Simulation summary

compound  space group  case  theory  remark  result
4H-carborundum  -  N_{i}–N_{C} complex, C_h site, net magnetic moment 1 μB at q = +1 and 0 μB at q = 0, not the lowest-energy form but a metastable one at q = +1  HSE06  such values missed their lab check  emission width at 0 K (electron capture at charge +1) 0.48 eV
monoclinic hafnium(IV) oxide  -  V_{O}–Y_{Hf} complex, 3-fold Hf-coordinated O site, mean distance 2.08 Å, total magnetic moment 0 μB for q = +1 and 1 μB for q = 0, metastable configuration for q = 0  HSE06  the host also self-traps holes; such values missed their lab check  emission width at 0 K (hole capture at charge 0) 0.52 eV
diamond cubic elemental silicon  Fd-3m  Na_{i}–Au_{Si} complex, net magnetization 1 μB (q = +1), 0 μB (q = 0)  HISS  the spin is unsure; such values missed their lab check  emission width at 0 K (electron capture at charge +1) 0.13 eV; emission width at 0 K (hole capture at charge 0) 0.13 eV
alpha-aluminum(III) oxide  -  Fe_{i}, net magnetization 3 μB (q = +1), 2 μB (q = 0)  DD-r²SCAN  such values missed their lab check  emission width at 0 K (hole capture at charge 0) 0.79 eV
zinc-blende gallium monoarsenide  F-43m  H_{i}–S_{As} complex, N↑ − N↓ equivalent to 0 μB at q = +2 and 1 μB at q = +1, higher-lying local minimum at q = +1  HSE06  one charge is never the lowest (negative U); the pair isn't bound at some charges; such values missed their lab check  emission width at 0 K (hole capture at charge +1) 0.20 eV
β-Ga2O3  C2/m  Au on Ga's site, on the Ga site with 6 O neighbours at a mean 2.00 Å, net spin 0 μB at charge +2 and 1 μB at charge +1  DD-r²SCAN  such values missed their lab check  emission width at 0 K (electron capture at charge +2) 0.57 eV
wurtzite gallium mononitride  -  F_{i}–Li_{Ga} complex, net magnetization 1 μB (q = -2), 0 μB (q = -3)  DD-r²SCAN  the pair isn't bound at some charges; such values missed their lab check  emission width at 0 K (hole capture at charge -3) 0.45 eV
bromellite (beryllium monoxide)  -  H_{i}, N↑ − N↓ equivalent to 0 μB at q = +1 and 1 μB at q = 0, higher-lying local minimum at q = 0  HISS  one charge is never the lowest (negative U); such values missed their lab check  emission width at 0 K (hole capture at charge 0) 1.24 eV
alpha-quartz silicon(IV) oxide  P3221  H_{i}–C_{Si} complex, N↑ − N↓ equivalent to 1 μB at q = 0 and 0 μB at q = -1, higher-lying local minimum at q = 0  DD-r²SCAN  one charge is never the lowest (negative U); such values missed their lab check  emission width at 0 K (hole capture at charge -1) 0.58 eV
ordered Hf0.5Zr0.5O2  Pc  F_{O}, at an O site coordinated by 1 Hf and 2 Zr (mean distance 2.11 Å), magnetic moment 1 μB in charge state 0 and 0 μB in charge state -1  DD-r²SCAN  a lower electronic state was found; the host also self-traps holes; such values missed their lab check  emission width at 0 K (hole capture at charge -1) 0.49 eV
hexagonal lanthanum sesquioxide  P-3m1  C_{O}, N↑ − N↓ equivalent to 1 μB at q = +3 and 2 μB at q = +2, higher-lying local minimum at q = +2  DD-r²SCAN  one charge is never the lowest (negative U); the host also self-traps holes; such values missed their lab check  emission width at 0 K (hole capture at charge +2) 0.44 eV
beta-trisilicon tetranitride  -  H_{i}–Si_{N} complex, 3-fold Si-coordinated N site, mean distance 1.74 Å, total magnetic moment 1 μB for q = -1 and 0 μB for q = -2, metastable configuration for q = -1  HISS  one charge is never the lowest (negative U); the pair isn't bound at some charges; such values missed their lab check  emission width at 0 K (electron capture at charge -1) 0.63 eV; emission width at 0 K (hole capture at charge -2) 0.53 eV
C  Fd-3m  Mg on C's site, net spin 1 μB at charge -1 and 0 μB at charge -2  HISS  such values missed their lab check  emission width at 0 K (electron capture at charge -1) 0.32 eV; emission width at 0 K (hole capture at charge -2) 0.31 eV
wurtzite aluminium nitride  P63mc  V_{N}–Ge_{Al} complex, N↑ − N↓ equivalent to 1 μB at q = -1 and 0 μB at q = -2, higher-lying local minimum at q = -2  DD-r²SCAN  one charge is never the lowest (negative U); a lower electronic state was found; such values missed their lab check  emission width at 0 K (hole capture at charge -2) 0.49 eV
rhombohedral lanthanum aluminium oxide  R-3c  Ni_{Al}, net magnetization 0 μB (q = +1), 1 μB (q = 0)  DD-r²SCAN  such values missed their lab check  emission width at 0 K (electron capture at charge +1) 0.58 eV
cubic yttrium sesquioxide  Ia-3  Cu_{Y}, 6-fold O-coordinated Y site, mean distance 2.28 Å, total magnetic moment 2 μB for q = 0 and 1 μB for q = -1, metastable configuration for q = 0  DD-r²SCAN  such values missed their lab check  emission width at 0 K (electron capture at charge 0) 0.56 eV